First-principles data

Si (Fd-3m), Ti interstitial at the interstitial-type Frank partial dislocation, Burgers vector 1/3⟨111⟩, line along ⟨110⟩, fault plane (111), core structure: 5/7 ring, with every atom fourfold, one defect per 15.4 Å of line
functional: dielectric-dependent r²SCAN hybrid on r²SCAN geometries
remark: the same calculation in r2SCAN missed its lab check
Eb to the dislocation (q = +1, Eb > 0 attractive): 0.57 eV